a-Ga-Zn-O (cation ratio Ga:Zn = 1:2), O atom (of a hydroxyl; neighbours Ga at 1.99 Å (which has 3 O), Zn at 2.01 Å (4 O), Zn at 2.08 Å (4 O); H at 1.033 Å; 1.03 Å from the defect) at interstitial H (charge -1; as a hydroxyl; nearest metals Ga at 2.4 Å, Zn at 2.5 Å, Zn at 2.5 Å, Zn at 2.7 Å and Zn at 2.7 Å) / HSE06 on r²SCAN geometries (remark: such values missed their lab check; a learned potential made the glass; metals trap two of the electrons, and in HSE06 such forms are almost never as stable as charge +1; includes a lasting rearrangement of the glass) / nuclear quadrupole coupling constant C_Q of ¹⁷O 2.83 MHz / asymmetry η_Q of the quadrupole coupling tensor 0.61